- orthorhombic strontium bismuth tantalate [Cmc2_1], Ca incorporated on the Sr sublattice (CaSr): DD-RSH-CAM (remark: this charge state isn't settled) minimum Ca–O interatomic distance in charge state +2 2.32 Å, off-center displacement of Ca (charge state +2) 0.28 Å, minimum Ca–O interatomic distance in charge state 0 2.45 Å, off-center displacement of Ca (charge state 0) 0.11 Å
- clean tetragonal SrTiO3(001) with TiO2 as the outermost layer, etch step COF2(g) → COF (on 1 O and 1 Ti) + F (on 1 Ti) (COF2 breaking its C-F bond), 1.21 nm^2 surface supercell: r2SCAN+rVV10 (remark: not checked against measurements) ΔE from the separated reactants to the product -2.99 eV
- low-cristobalite SiO2 (101) facet terminated by single silanols at 4.9/nm², I atom (bonded to Ti; one of 4 alike) of intact adsorbed TiI4, adsorbed at a surface density of 0.61 × 10¹⁴ per cm²: r2SCAN ΔSCF on r2SCAN+rVV10 geometries (remark: not checked against measurements) core-level I 3d5/2 binding-energy shift (relative to I bonded to Ti in gaseous titanium tetraiodide) -1.03 eV, initial-state part of the I 3d5/2 shift (relative to I bonded to Ti in gaseous titanium tetraiodide) -0.38 eV, final-state (screening) part of the I 3d5/2 shift (relative to I bonded to Ti in gaseous titanium tetraiodide) -0.65 eV
- manganese–germanium neutral-atom pair in isolation, lowest electronic state found, relative to the separated-atom limit: scalar-relativistic r2SCAN (remark: not checked against measurements) interatomic potential at 0.25 Å 8478.8 eV, interatomic potential at 0.3 Å 5509.7 eV, interatomic potential at 0.35 Å 3792.5 eV, interatomic potential at 0.4 Å 2600.4 eV, interatomic potential at 0.45 Å 1792.9 eV, interatomic potential at 0.5 Å 1270.9 eV
- the reaction hfac* + O* → CF3C(O)CC(CF3)O* + OH* on Ir(111), hfac: hexafluoroacetylacetonate: RPBE//rev-vdW-DF2 (remark: not checked against measurements) Δ_rE for separately adsorbed species -0.24 eV
- V_OH defect (one H inside an O vacancy) in a-In-Ga-Zn-O with In:Ga:Zn = 10:1:1, q = +1, H–Ga = 1.64 Å, H–In = 2.30 Å, nearest O at 2.83 Å from H: r²SCAN (remark: a learned potential made the glass; this method's wavenumbers just missed their lab check) frequency of the highest harmonic H mode 1560 cm-1, net charge on H by Bader partitioning -0.48 e
- Ru at the Σ7 (321)[-111] symmetric tilt grain boundary in bcc Mo, one solute atom per 0.93 nm²: GGA-PBEsol (remark: the same calculation in r2SCAN missed its lab check) ΔE_seg for the most stable segregation site, bulk Mo substitutional reference (negative = attractive) -0.93 eV
- low-density amorphous structure of InGaZnO4 at 4.75 grams per cubic centimetre, Zn atom (bonded to 4 O; 3.30 Å from the defect) at an O vacancy holding two H (charge 0; as two H on metals; the missing O was bonded to 1 In and 3 Zn; nearest metals Zn at 1.9 Å, In at 2.0 Å, Zn at 2.1 Å, Zn at 2.9 Å and Zn at 3.1 Å): LAK on r2SCAN geometries (remark: such values missed their lab check; a learned potential made the glass) zinc-67 quadrupolar coupling C_Q -21.6 MHz
- beta-gallium oxide [C2/m], Cu incorporated on the Ga sublattice (CuGa), charge -1, spin 1/2, on the Ga site with 6 O at a mean 2.00 Å, about C1 symmetry, nucleus: O with 2 Ga at 1.80 to 1.89 Å and 1 Cu at 2.05 Å, 2.05 Å from the atom with the most spin: HSE oxygen-17 hyperfine interaction tensor eigenvalue closest to zero -11.6 MHz, intermediate-magnitude principal value of the ¹⁷O hyperfine tensor -11.7 MHz, ¹⁷O principal hyperfine coupling constant (largest in magnitude) -29.9 MHz, core-polarization contribution to the ¹⁷O isotropic hyperfine coupling constant 4.24 MHz
- Pt [Fm-3m], free-standing 2.94 nm thick (111) film, 13 atomic layers, 300 K, current along [10-1]: RPBE on rescaled PBEsol geometries (remark: not checked against measurements) ballistic conductance per unit width G/W 67.6 G₀/nm, Sharvin conductance per unit area 1.75 ×10¹⁵ S/m², ballistic conductance per unit area relative to bulk 0.869, bulk-normalized conductivity (CRTA, same τ as bulk) 0.712
- solid Zn2(S2CNEt2)4, molecular crystal, space group P21/c, 2 formula units per primitive cell: r2SCAN-D4//rev-vdW-DF2 (remark: the same calculation in rev-vdW-DF2 missed its lab check on differences between like compounds; melting and decomposition are ignored; this method overstates metal-organics' vapor pressures, on average over tenfold) base-10 logarithm of the vapor pressure in Pa at 25 °C -6.4, base-10 logarithm of the vapor pressure in Pa at 175 °C 1.8, base-10 logarithm of the vapor pressure in Pa at 225 °C 3.5, base-10 logarithm of the vapor pressure in Pa at 275 °C 4.8, sublimation temperature at 1 Torr vapor pressure 456 K
- gas-phase reaction TaCl5(AsH3) → TaCl5 + AsH3: a collision-limit estimate on ωB97M(2)//PBE0-D3(BJ) (remark: not checked against measurements) upper bound on log10(k∞/s⁻¹) at 200 °C 12.1, upper bound on log10(k∞/s⁻¹) at 300 °C 13.0
- reactant complex (RC) for MoCl5 + SiH(NH2)3 → MoHCl4 + SiCl(NH2)3 in the gas phase, doublet; second reactant: a molecular model of a hydride on nitride; surface modeled: silicon nitride: PW6B95-D3(BJ)//ωB97X-D3(BJ) (remark: not checked against measurements) H_rel (298 K, separated reactants as zero) -105.6 kJ/mol
- B2 RuAl [Pm-3m], Sb on Ru's site: r²SCAN (remark: not checked against measurements) diagonal component of the isotropic elastic dipole tensor, P_11 = P_22 = P_33 (positive for lattice expansion) 12.6 eV
- phosphorus at the coherent interface between Rh(111) and Ru(0001), Rh-site substitution 3.3 Å from the interfacial plane, one impurity atom per 0.75 nm², supercell of 1:1 surface unit cells, 0° in-plane rotation, -0.6% and -0.6% strain applied to Ru: r²SCAN (remark: not checked against measurements; an idealized interface, with no sites tried inside the Ru) segregation energy from substitutional solution in bulk rhodium (negative when the solute is bound) -0.02 eV
- gaseous AlMe2(SiCl3), name: dimethyl(trichlorosilyl)aluminium: ωB97M-V//ωB97X-D3(BJ) cation energy change on optimisation from the neutral molecule's geometry (cation isomerises) -1.13 eV, ΔE_relax (anion, neutral geometry → anion geometry) -0.63 eV
- atomic Cu adsorbed on Al-terminated θ-CuAl2(001) precovered with 6.8 CH3 per nm², cell cross-section 1.46 nm^2: r2SCAN+rVV10//rev-vdW-DF2 (remark: the same calculation in rev-vdW-DF2 missed its lab check on clean surfaces; the surface itself rearranges; the layer rearranges into a higher form than its reference, and a lower one may exist; an adsorbed atom has sunk below the surface) formation energy relative to the Cu bulk phase -0.10 eV, shift in adsorption energy vs. the clean surface (positive if weaker) -0.50 eV
- Ta [Im-3m], in hydrostatic tension: r²SCAN (remark: past the first instability in r2SCAN) lowest vibrational frequency of a small supercell at 8% average linear strain (rigid translations removed, imaginary shown as negative) -1.77 THz, lowest vibrational frequency of a small supercell at 14% average linear strain (rigid translations removed, imaginary shown as negative) -3.08 THz
- 3C-silicon carbide [F-43m], Se incorporated on the C sublattice (SeC), 1 × 10²⁰ cm⁻³ defects in the +1 charge state, 1 unpaired electron each, excluding scattering by free carriers: HSE06 (partly with r2SCAN force constants) + T-matrix and Boltzmann transport (remark: the same calculation in r2SCAN missed its lab check on dopants that give free carriers; the defect's scattering is probably a little low; leaves out scattering by the defect's spin or reorientation; may not be converged in the phonon mesh) k_L (T = 300 K, boundary scattering length 20 nm) 30.0 W/(m·K), k_L (T = 300 K, boundary scattering length 100 nm) 64.2 W/(m·K), k_L (T = 300 K, boundary scattering length 1000 nm) 105 W/(m·K)
- the gas-phase reaction Al(CH3)ClF → Al(CH3)F + Cl: CCSD(T)//PBE0-D3(BJ) (remark: not checked against measurements) ΔH_298K of reaction 497.4 kJ/mol
- bare NiSi(010), in the setting Pnma, whose b is the shortest axis, surface Ni atom (bonded to 4 Si, and to Cl of the adsorbate; 0.2 Å above the adsorbate-free surface's top heavy atom; one of 2 alike) beside intact adsorbed SOCl2, coverage 0.89 per nm²: r2SCAN+rVV10 (remark: the thin slab distorts; the surface is metastable, as it has a lower form; at best metastable, as a reacted form is lower) shortest Ni–Si bond length 2.23 Å, d_max(Ni–Si) 2.35 Å, interatomic distance of the Ni-Cl bond (substrate to adsorbate) 2.26 Å
- Ru(0001) (clean surface), F atom (bonded to N; one of 3 alike) of intact adsorbed NF3, adsorbed at a surface density of 0.99 × 10¹⁴ per cm²: PBEsol ΔSCF on r2SCAN+rVV10 geometries (remark: not checked against measurements; at best metastable, as a reacted form is lower) BE(F 1s) + Φ(adsorbate-free surface) − BE(F 1s, F bonded to N in NF3 gas) -4.14 eV
- methyl-terminated OSG (SiCOH) with Me/Si ≈ 0.67 (Si27C18O45H54 cell), reaction Si-O + H2 → Si-H + H-O of one molecule with one Si-O bond, lowest of all such bonds tested: r2SCAN on r2SCAN+rVV10 geometries (remark: barely checked against measurements; the glass is a bond-switching model; probably about 0.2 eV too low, to judge by coupled cluster on molecules) barrier height ΔE‡ relative to the infinitely separated molecule and glass 2.50 eV
- amorphous Ga-Zn-O with Ga:Zn = 1:5, 60 Zn atoms, undefected host, quenched structure no. 1: r2SCAN with semicore states (remark: such values missed their lab check; a learned potential made the glass) average magnitude of the ⁶⁷Zn quadrupole coupling constant C_Q over all Zn atoms 23.1 MHz, average magnitude of C_Q(⁶⁷Zn) for the 3 Zn atoms bonded to 3 O 53.6 MHz, average magnitude of C_Q(⁶⁷Zn) for the 54 Zn atoms bonded to 4 O 21.5 MHz, average magnitude of C_Q(⁶⁷Zn) for the 3 Zn atoms bonded to 5 O 20.4 MHz
- elementary step NH2* → NH* + H* at the Co/Si-terminated (100) surface of CoSi: optB88-vdW//rev-vdW-DF2 (remark: not checked against measurements) Δ_rE for separately adsorbed species 0.57 eV
- quartz-type germanium dioxide, vacancy on the Ge sublattice paired with H in an interstitial position (V_Ge–H_i), charge -1, atom: O with 1 H at 1.02 Å and 1 Ge at 1.72 Å, 1.0 Å from the defect: HSE06 ΔSCF on r2SCAN geometries (remark: such values missed their lab check) O 1s BE shift vs. pristine crystal -1.44 eV
- monoclinic hafnium oxide, C incorporated on the O sublattice paired with W incorporated on the Hf sublattice (CO–WHf), charge -1, at a 4-fold site of O, C1 symmetry, local vibrational mode: the only one, mainly a stretch of W-C: r²SCAN fractional contribution of the defect's carbon atom to the kinetic energy of the mode 0.89, fractional contribution to the mode kinetic energy from a W neighbour 1.86 Å away from the C of the defect 0.03
- bare Cu(111) slab, reaction [C2H5O]* + HfCl4 → Cl* + [C2H5O]HfCl3 at a full inhibitor layer of ethanol (bound by EtOH → C2H5O* + ½ H2; 4.7 per nm²), A = 1.48 nm², P = 10 Pa: transition-state theory on rev-vdW-DF2//r2SCAN+rVV10 (remark: not checked against measurements; a lower path may exist; from a constrained structure, not a true saddle; the top may be a constrained point on the way into the layer; with estimated vibrations) log10 of the net rate per site in s⁻¹ at 150 °C, ignoring competing reactions -1.5, log10 of the net rate per site in s⁻¹ at 250 °C, ignoring competing reactions -1.0, log10 of the net rate per site in s⁻¹ at 350 °C, ignoring competing reactions -0.7
- the reaction SiH4* + Cl* → SiH3* + HCl* on Si-terminated tetragonal WSi2(112): RPBE//rev-vdW-DF2 (remark: not checked against measurements) Δ_rE for separately adsorbed species 0.65 eV
- interstitial F in amorphous In-Zn oxide (In:Zn = 2:1), at a site where it rests at charge -1 as a fluoride ion, with F bonded to Zn at 2.04 Å, In at 2.25 Å, Zn at 2.26 Å, Fermi level at the conduction band minimum, against ½F2: HSE06 (relaxed in HSE06) (remark: a learned potential made the glass; not checked against measurements; one site in one model) defect formation energy, q = -1 -2.76 eV
- amorphous In-Zn oxide (In:Zn = 1:5), Zn atom (bonded to 4 O at 1.90 to 1.98 Å), defect-free, quenched sample 1: r²SCAN (remark: such values missed their lab check; a learned potential made the glass) zinc-67 quadrupolar coupling C_Q 16.9 MHz, η (EFG) 0.66
- amorphous WO3 with 4.1 OH per nm² (a model of tungsten's native oxide), reaction O-H* + HfCpCl3 → O-Hf(C5H5)Cl2* + HCl (HfCpCl3 = trichloro(cyclopentadienyl)hafnium), 1.46 nm² cell: optB88-vdW//r2SCAN+rVV10 (remark: r2SCAN+rVV10 missed its lab check on barriers; a lower path may exist; one patch of a glass that a learned potential made) energy barrier with respect to the adsorbed state 0.65 eV, ΔE‡ relative to the separated reactants -0.63 eV